Computed values

Formula  Symmetry  System  Theory  Remark  Result
S substituting for one Si atom in the top layer of the Co/Si-terminated CoSi(100) surface  -  sulfur relaxes away from the ideal site  r2SCAN+rVV10 on rescaled rev-vdW-DF2 geometries  the same calculation in rev-vdW-DF2 missed its lab check on pure metals; the slab may have a lower magnetic state  segregation energy ΔE_seg referenced to a like site 4.4 Å beneath the surface (negative values favour this site) -2.33 eV
Ru  P6_3/mmc, No. 194  substitutional Re solute on the Ru site at a coherent (10-12) twin boundary  RPBE on r2SCAN geometries  not checked against measurements  segregation energy at the smaller site in the fault plane (negative = bound) -0.018 eV
Ag  Fm-3m, No. 225  nickel replacing silver at the intrinsic stacking fault on the (111) plane  RPBE on r2SCAN geometries  not checked against measurements  E_seg at the site nearest the fault plane, negative for binding 0.021 eV; ΔE_seg (most favorable site near the fault, negative = segregation favored) 0.001 eV
SiC  F-43m, No. 216  nitrogen replacing silicon at the intrinsic stacking fault on the (111) plane, net charge +1 e  PBEsol on rescaled r2SCAN geometries (VASP)  not checked against measurements; uncertain by about 0.01 eV from the potential step across the fault  dopant segregation energy at the site closest to the fault plane, taken from the side of the polar fault with the lower dopant energy, negative values meaning segregation is favored 0.135 eV; dopant segregation energy at the most favorable site near the fault, taken from the side of the polar fault with the lower dopant energy, negative values meaning segregation is favored -0.004 eV